Within RPBE on rescaled r²SCAN geometries, cleavage fracture along a (111) sheet of F_i defects in cubic Ir (iridium) in Fm-3m (3.91 F atoms/nm² (1 per 4 primitive surface cells), charge-neutral supercell, cleaved between atomic layers 2.22 Å apart) (remark: not checked against measurements; may be of another magnetic state) is found to have a change in the relaxed work of separation per F atom (its segregation energy from the crystal to the new surface, negative if it embrittles) of -6.78 eV, a relative change in the relaxed work of separation (from the pure crystal's) of -100.0 % and a relaxed work of separation (both faces together) of -0.002 J/m².